Calculated properties

Q: What does r2SCAN ΔSCF on r2SCAN+rVV10 geometries give for a C atom (bonded to 2 H, N and C; C-N 1.40 Å, C-C 1.52 Å; one of 3 alike) of intact adsorbed Hf(NEt2)4 on O(2×2)/Ru(0001) surface with hcp-site O at 1/4 ML coverage (adsorbed at a surface density of 0.57 × 10¹⁴ per cm²) (remark: its lab check passed, but had no case like this)?
A: The C 1s BE (vs. E_F, one-point calibration to experiment) is 285.14 eV.

Q: What does r2SCAN+rVV10 give for the ligand transfer F* + SiI4 → I* + SiFI3, which hands I to a top La atom (originally bonded to 9 F) on LaF3(0001) (1.33 nm² cell) (remark: not checked against measurements; other bonds change too)?
A: The reaction energy from the separated reactants to the separated products is -0.72 eV, the reaction energy from the separated reactants to the adsorbed products, before desorption is -1.57 eV and the reaction energy of the product desorption step is 0.85 eV.

Q: What does rev-vdW-DF2 give for adsorbed SiHI3 on the Ni-terminated δ-phase Ni2Si(100) slab (lattice parameters b < a < c) with a preadsorbed PF3 coverage of 2.9 nm⁻² (in-plane cell area 1.05 nm²) (remark: the layer rearranges into a higher form than its reference, and a lower one may exist; an adsorbate has partly split; an adsorbed state may be short-lived)?
A: The adsorbate net charge from Bader charge analysis is 0.08 e, the adsorption-induced work function change is -0.38 eV and the highest harmonic wavenumber of the adsorbate is 1651 1/cm.

Task: estimate the r2SCAN molecular dynamics result for the recoil ejection of W from the surface of bare WC(0001), ending in W (topmost W, bonded to 3 C atoms of the slab, initial velocity along the outward normal, 0.88 nm² supercell, T = 0 K) (remark: not checked against measurements; the free atom's calculated spin isn't the real one's; from the kinematics of one elastic head-on hit from behind, so not a sputtering threshold).
Answer: E_min for He ions to deliver the threshold recoil 154 eV, E_min for Ne ions to deliver the threshold recoil 36.1 eV, E_min for Ar ions to deliver the threshold recoil 21.9 eV, E_min for Kr ions to deliver the threshold recoil 15.0 eV, E_min for Xe ions to deliver the threshold recoil 13.2 eV and lowest primary electron energy able to impart the threshold recoil 656 keV

Q: What does LAK on r2SCAN geometries give for an In atom (bonded to 5 O at 2.06 to 2.20 Å) in amorphous indium gallium oxide with an atomic In:Ga ratio of 1:1 (no defects, quench #8) (remark: such values missed their lab check, which had only other elements; a learned potential made the glass; the sign means little, as η is near 1)?
A: The ¹¹⁵In NMR quadrupolar coupling parameter C_Q is -148 MHz.

Task: estimate the DFT-HSE06 result for a single Ni atom adsorbed on free-standing monolayer 2H-WSe2 under −2% biaxial strain (remark: such sites, shapes and spins missed their lab check).
Answer: h_Ni above the outer atomic plane (q = 0) 0.99 Å and net atomic charge of Ni from Bader analysis, charge state 0 0.13 e

Q: What does rev-vdW-DF2 give for HCl* → Cl* + H* bond scission on Al-terminated Al3Ta (110) pre-covered with 8.6 Cl nm⁻² (in-plane cell area 1.4 nm²) (remark: this method missed its lab check on clean surfaces' barriers; the layer has a lower arrangement that the search missed; the surface itself rearranges; may include a further rebuilding of the surface)?
A: The transition-state energy relative to the gas-phase reactant is 0.46 eV and the change in transition-state energy from the clean surface, with both energies relative to the gas is 0.59 eV.

Q: What does r2SCAN+rVV10 give for gallium substituted for titanium at the head-to-tail 90° (101) domain boundary in tetragonal PbTiO3 (net defect charge -1, site x = 0.5, y = 0.5, z = 0.5 in the nonpolar parent's cell, 89 Å² of domain boundary per defect) (remark: not checked against measurements; the periodic cell distorts the wall's potential step; uncorrected for its images' field, which can attract the wall)?
A: The defect-to-DW binding energy (positive means attraction) is 0.080 eV and the abs(ΔE) between the two domains is 0.000 eV.

Q: What does r2SCAN+rVV10 give for the band of the antisymmetric Sn-O stretch of O bonded to Hf and three Sn (the lower in wavenumber of 2 such; one mode per cell) at the reacting site after the step HfCl4 → HfCl3* + Cl* on pristine rutile SnO2(110) surface (in-plane cell area of 1.3 nm²) (remark: not checked against measurements; the product may have lower forms; less sure, as it couples to atoms that were held)?
A: The IR intensity per cell with the field normal to the surface is 0.0 km/mol.

Q: What does rev-vdW-DF2 give for an ordered monolayer of the phosphonic acid C7H9O3P (R-PO(OH)2 → RPO3H* + H*, R = benzyl, H* on a surface anion) on bare AlN(10-10) (2.59 molecules per nm², 2 per cell) (remark: this kind of calculation missed its lab check; protons moved, so the layer isn't quite the equation's product)?
A: The monolayer thickness d between the uppermost atoms of the uncoated substrate and of the molecules, neglecting H is 5.2 Å.

Task: estimate the DD-PBE0 on HSE06 geometries result for a La–Ti defect pair (La_Zr–Ti_Hf) in ordered Hf0.5Zr0.5O2 (Pc) (polar orthorhombic phase, Hf and Zr in alternate (001) planes, charge 0, spin 1/2, about C1 symmetry, nucleus: Ti with 7 O at 1.82 to 2.59 Å, part of the defect, 2.59 Å from the atom with the most spin) (remark: a lower, rearranged state exists).
Answer: net unpaired spin inside the atomic Voronoi polyhedron -0.024 electrons

Task: estimate the DFT-PBEsol result for Cu transport along the Σ7 symmetric tilt grain boundary of fcc Rh (boundary plane (321), tilt axis [-111]) (remark: the same calculation in r2SCAN missed its lab check).
Answer: relative energy of substitutional Cu, referenced to the most stable Cu state there 0.00 eV, ΔE(Cu_Rh–V_Rh) vs. the lowest-energy Cu configuration there 1.06 eV and ΔE of the Cu interstitial or interstitialcy vs. the most stable Cu configuration there 0.93 eV

Task: estimate the DFT-HSE06 result for Mg on C's site next to interstitial C in C (Fd-3m) (charge -1, spin 1/2, about Cs symmetry, nucleus: C with 4 C at 1.34 to 1.51 Å, part of the defect, 1.34 Å from the atom with the most spin).
Answer: carbon-13 contact hyperfine coupling -26.3 MHz, anisotropic ¹³C HFC A_aniso (A∥ = A_iso + 2A_aniso) -2.01 MHz, net unpaired spin inside the atomic Voronoi polyhedron 0.001 electrons, net s-electron spin within the atom's projector augmented-wave sphere -0.004 electrons and p contribution to the site's PAW-sphere spin magnetisation -0.014 electrons

Task: estimate the r2SCAN+rVV10//rev-vdW-DF2 result for the reaction Ti(C6H6)2* → Ti(cyclo[CCHCHCHCHCH])(C6H6)* + H* on Si-terminated C54-TiSi2(111) precovered with 1.7 C6H6 per nm² (in-plane cell area 1.82 nm²) (remark: the same calculation in rev-vdW-DF2 missed its lab check on clean surfaces' barriers; the barrier may be too low, as DFT didn't follow the whole path).
Answer: activation energy from the adsorbed reactant 0.58 eV

Task: estimate the harmonic transition-state theory on optB88-vdW//rev-vdW-DF2 result for the elementary step Mo((CH3)3CN)2Cl2* → Mo(CH3C(CH2)(CH3)N)((CH3)3CN)Cl2* + H* on an Si-precovered (11.4 nm⁻²) Mo(110) slab (in-plane cell area 1.75 nm²) (remark: the same calculation in rev-vdW-DF2 missed its lab check on clean surfaces' barriers; the surface itself rearranges; an adsorbed state may be short-lived; may be too fast, as any rise to the separated fragments isn't counted).
Answer: log10 k_fwd (s⁻¹) at 200 °C -5.8, log10 k_fwd (s⁻¹) at 300 °C -2.6 and log10 k_fwd (s⁻¹) at 400 °C -0.4

Task: estimate the transition-state theory on rev-vdW-DF2//r2SCAN+rVV10 result for the reaction O-H* + O-Ti(C5H5)(NMe2)2* → (O)2Ti(C5H5)(NMe2)* + HNMe2 (later ligand exchange; following O-H* + TiCp(NMe2)3 → O-Ti(C5H5)(NMe2)2* + HNMe2; the grafted Ti is bonded to one O of the surface) on amorphous SiO2 with 4.1 OH per nm² (1.45 nm² cell) (remark: r2SCAN+rVV10 missed its lab check on barriers; one patch of a glass that a learned potential made).
Answer: base-10 logarithm of the rate constant in s⁻¹ for crossing the activation barrier at 100 °C 9.5, base-10 logarithm of the rate constant in s⁻¹ for crossing the activation barrier at 200 °C 10.2, base-10 logarithm of the rate constant in s⁻¹ for crossing the activation barrier at 300 °C 10.6 and base-10 logarithm of the rate constant in s⁻¹ for crossing the activation barrier at 400 °C 10.9

Task: estimate the DD-PBE0 on HSE06 geometries result for an In–Sc defect pair (In_Hf–Sc_Hf) in monoclinic HfO2 (charge -1, spin 1/2, about C1 symmetry, nucleus: Hf with 7 O at 2.05 to 2.25 Å, 2.1 Å from the atom with the most spin) (remark: a lower, rearranged state exists).
Answer: net unpaired spin inside the atomic Voronoi polyhedron -0.009 electrons

Q: What does G0W0@ωB97X-D3(BJ)//ωB97X-D3(BJ) give for gaseous WCl5(NEt2) (name: pentachloro(diethylamido)tungsten) (remark: not checked against measurements)?
A: The E_B of occupied level 25 (numbered from the HOMO, degenerate levels grouped) is 24.7 eV, the E_B of occupied level 26 (numbered from the HOMO, degenerate levels grouped) is 24.9 eV, the E_B of occupied level 27 (numbered from the HOMO, degenerate levels grouped) is 25.2 eV and the E_B of occupied level 28 (numbered from the HOMO, degenerate levels grouped) is 28.8 eV.

Task: estimate the DFT-HSE06 result for a defect pair of a Mg-for-Si substitution and a vanadium-for-Si substitution in 4H-SiC (4H polytype, charge +1, spin 1, on the hexagonal site of Si and the quasi-cubic site of Si, about Cs symmetry, nucleus: Si with 4 C at 1.85 to 1.88 Å, 1.85 Å from the atom with the most spin, mean of 2 alike) (remark: the isotropic part lacks core polarization).
Answer: eigenvalue of A(²⁹Si) closest to zero 11.8 MHz, ²⁹Si principal hyperfine coupling constant (intermediate in magnitude) 12.8 MHz and largest-magnitude principal value of the ²⁹Si hyperfine tensor 13.4 MHz

Task: estimate the DFT-r2SCAN result for Cl on Te's site next to interstitial H in ZnTe (F-43m) (charge 0, C2v symmetry, local vibrational mode: the 2nd highest of 4, a bend or wag of H across its bonds to Zn and Zn).
Answer: harmonic vibrational frequency 701 1/cm, harmonic wavenumber for a supercell of 64 lattice sites with single-k-point sampling 728 1/cm, harmonic frequency with the defect's H replaced by D 502 1/cm and harmonic LVM wavenumber, ³⁷Cl replacing ³⁵Cl at the defect Cl atom 701 1/cm

Task: estimate the binary-encounter-Bethe (BEB) theory on G0W0 levels//ωB97X-D3(BJ) result for gaseous Co(CO)2(NO) (name: dicarbonyl(nitrosyl)cobalt) (remark: not checked against measurements; spin-contaminated).
Answer: total electron ionization cross section at 10 eV 0.324 Å², total electron ionization cross section at 12 eV 0.880 Å², total electron ionization cross section at 15 eV 1.65 Å², total electron ionization cross section at 20 eV 3.66 Å², total electron ionization cross section at 30 eV 7.48 Å² and total electron ionization cross section at 50 eV 11.3 Å²

Q: What does r2SCAN+rVV10 give for a single CH4 molecule on freestanding single-layer 1H-MoS2 with a one-ring pore removing three Mo and three S columns (chemisorbed) (remark: one such state, which may not be the lowest)?
A: The maximum displacement magnitude u_max among sheet atoms is 0.11 Å, the net magnetic moment is 0.00 μB, the size of the largest atomic magnetic moment antiparallel to the main moment, integrated over its PAW sphere is 0.60 μB and the maximum local moment magnitude, PAW-sphere integrated is 0.60 μB.

Task: estimate the DD-r2SCAN result for a Zn–Zr defect pair (Zn_Al–Zr_Al) in α-Al2O3 (R-3c) (lowest-energy configuration for each charge state) (remark: not checked against measurements).
Answer: P_min (q = 0), lowest principal value of the elastic dipole tensor P_ij (P > 0 for expansion) 22.7 eV, P_2 (q = 0), elastic dipole tensor eigenvalue with P_1 ≤ P_2 ≤ P_3 (positive for expansion) 30.0 eV and highest principal component of the elastic dipole tensor, P_max (charge state 0, positive for expansion of the host) 30.0 eV

Q: What does LDA on PBEsol geometries give for randomly distributed O interstitials in hexagonal Si2 V1 (P6222) (5.8 per 100 host sites, ferromagnetic initial configuration) (remark: the interstitials may not be on their most stable site; not fully relaxed)?
A: The DOS at E_F is 0.52 states/(eV atom).

Q: What does r2SCAN+rVV10 give for the reaction La-O + HF → La-F + H-O of one molecule with one La-O bond in vitreous La2Hf2O7 (site: one bond selected for low TS energy, length: 2.39 Å, attacked La neighbours: 8 O, leaving O neighbours: 1 Hf + 2 La, angles to the bond at O: 100°, 115°) (remark: a learned potential made the glass; the molecule falls apart with no barrier; the attacked bond doesn't fully break)?
A: The calculated E_g (supercell, Γ, product state) is 3.98 eV.

Q: What does r2SCAN+rVV10 give for the band of the antisymmetric W-F stretch of F bonded to W (mixed with the W-O stretch of OH bonded to Ga and W; the lower in wavenumber of 2 such; one mode per cell) at the reacting site before the step O-WF5* + H2O → O-WF4(OH)* + HF (earlier: WF6 binds at O-H and loses F as HF) on amorphous InGaZnO4 with 6.9 OH per nm² (1.2 nm² cell) (remark: one small patch, and a learned potential made the glass; less sure, as it couples to atoms that were held)?
A: The weight of the assigned motion in the band is 57 %.

Q: What does r2SCAN+rVV10 give for the removal of one surface atom as HfF(g) on initially unpassivated HfN(100) with fluorine adsorbed to an areal density of 14.7 atoms/nm² (surface area of 0.81 nm² per cell) (remark: not checked against measurements; a rebuilt layer, which a real surface needn't reach; an upper bound; r2SCAN+rVV10's magnetism here may be an artefact)?
A: The lowest-energy removal cost among the sites examined, any ligands taken off the surface is 7.77 eV.

Q: What does r2SCAN on r2SCAN+rVV10 geometries give for the adsorbed product of the step O-H* + Ta(NMe2)5 → O-Ta(NMe2)4* + HNMe2 on Ge(100)-(2×1) with every dimer capped by one OH and one H, the OH groups aligned on one side of the row (adsorbed at a surface density of 0.78 × 10¹⁴ per cm²) (remark: the product may have lower forms)?
A: The ΔE_vac (adsorbate-covered minus adsorbate-free surface) is -0.50 eV.

Task: estimate the DD-RSH-CAM result for Fe at an interstitial site (Fe_i) in tellurobismuthite (Bi2Te3) (remark: this charge state isn't settled).
Answer: d_NN(Fe–Te) at q = +2 2.87 Å

Task: estimate the TASK result for an O vacancy decorated with 2 H atoms in the interfacial region of SiO2 on the polar faces of GaN (depth 0.7 Å in a-SiO2 from interface 1 with the Ga face (0001) of GaN) (remark: one site in one model; shallow levels aren't counted).
Answer: stable charge state q at E_F = E_V (GaN) 2 e and stable charge q at the GaN conduction-band edge Fermi level position 0.00 e

Q: What does DFT-r2SCAN give for a Ga atom (bonded to 4 O; 3.65 Å from the defect) at an O vacancy (charge 0; the missing O was bonded to 2 Ga and 1 Zn; nearest metals Zn at 1.5 Å, Ga at 1.6 Å, Ga at 1.8 Å, Ga at 3.1 Å and Ga at 3.3 Å) in amorphous gallium zinc oxide with an atomic Ga:Zn ratio of 2:1 (remark: not checked against measurements; a learned potential made the glass; with the core hole its sign may differ)?
A: The initial-state Ga 1s core-level binding energy shift relative to the Ga average in the defect-free film is 0.26 eV and the change in the atom's initial-state Ga 1s binding energy on introducing the defect is -0.14 eV.

Task: estimate the DFT-r2SCAN result for O on N's site next to a vacancy of N in beta-Si3N4 (P63/m) (on the N site with 3 Si neighbours at a mean 1.73 Å and the N site with 3 Si neighbours at a mean 1.74 Å, net spin 1 μB at charge -1 and 0 μB at charge -2) (remark: such barriers missed their lab check, and real ones can be far lower).
Answer: classical barrier to electron trapping by the defect in charge state -1, from configuration-coordinate curves 0.13 eV, Marcus barrier for electron capture in charge state -1 0.06 eV and hole capture barrier from Marcus theory (initial charge state -2) 2.00 eV